Simulation summary

r2SCAN+D3(BJ) run on tetragonal HfAl₈ intermetallic in I4/mmm finished: calculated energy gap = 0.00 eV
HSE12 run on trigonal Co₂Ga₂Sn intermetallic in P-3m1 finished: calculated energy gap = 0.00 eV